Computed values

tetragonal In$_2$SbSe (P4/mmm), (110) face, film 5.9 angstroms in thickness / HSE06 / calculated E$_{gap}$ 0.0 eV
monoclinic AlSb (Cm) / HISS / calculated E$_{gap}$ 0.0 eV; vs experiment: AlSb (phase not stated): band gap 1.6 eV (indirect, conduction minimum near X)
GaCuTe$_2$, (110)-oriented film, ca. 8 Å thick, outermost tellurium exchanged for selenium / PBEsol / calculated E$_{gap}$ 0.9 eV
orthorhombic PtZr$_2$Si$_2$Ge (Pmn2$_1$), (100) face, film 4.0 angstroms in thickness / r²SCAN+SOC / calculated E$_{gap}$ 0.0 eV